First-principles data

orthorhombic NaCa₂Pt₂ [Immm, #71]
functional: DFT (r2SCAN)
V/N: 22.8 Å³/atom

vacancy-ordered double perovskite K₂PdCl₆
functional: r²SCAN+rVV10 with independent particles and r²SCAN+rVV10's gap
high-frequency dielectric constant ε_∞ in the independent-particle approximation: 5.03
difference in optical absorption threshold between polarizations: 0.00 eV

monoclinic La₂SiBr₂ [C2/m, #12]
functional: r²SCAN+rVV10
net magnetic moment μ: 0.00 μB/atom

rhombohedral CuSbF₆ [R3̄, #148]
functional: hybrid DFT (HSE06)
calculated smallest valence-to-conduction band separation at the same k-point: 0.73 eV

tetragonal HoMgSiH [P4/nmm, #129]
functional: DFT (r2SCAN)
V/N: 16.2 Å³/atom

rhombohedral CaMgTi₂O₆ [R3, #146], wavelength: 1064
functional: crystal optics for second-harmonic generation (r²SCAN's bands, shifted to HSE06's gap)
walk-off angle along the optimal phase-matching direction at 1064 nm: 2.8 deg
birefringence value (Δn) at λ = 1064 nm: 0.097
short-wavelength phase-matching limit of the SHG output: 410 nm

tetragonal Li₃SnBi₂ [P4/mmm, #123]
functional: r²SCAN+rVV10
density ρ: 6.83 g/cm3
formation energy ΔE_cp relative to the most competing phases: 49 meV per atom
E_coh: 2.61 eV per atom
DOS at E_F: 0.31 per eV per atom

rhombohedral SrAg₄Bi₂ [R3̄m, #166]
functional: HSE06 with spin-orbit coupling
energy gap E_g from HSE06 with spin-orbit interaction: 0.00 eV

rhombohedral PbSb₂S₄ [R3̄m, #166]
functional: hybrid DFT (HSE06)
ΔH_f: -0.27 eV per atom

orthorhombic KCuS [Pnma, #62]
functional: hybrid DFT (HSE06)
calculated E_g: 2.96 eV

tetragonal PmAlSi [I4₁md, #109]
functional: DFT (PBEsol)
PBEsol (∂P/∂T)_V at room temperature: 2.58 MPa/K

L12 FeNi₃
functional: DFT (r2SCAN)
current spin polarization: 72 %
smallest principal plasma frequency: 6.97 eV
largest principal value of the plasma frequency tensor: 6.97 eV
resistivity × mean free path (ρλ): 8.2 10⁻¹⁶ Ω m²
(ρλ)_min (best transport axis): 8.2 10⁻¹⁶ Ω m²
resistivity scaling figure of merit ρ_0 × λ (worst axis): 8.2 10⁻¹⁶ Ω m²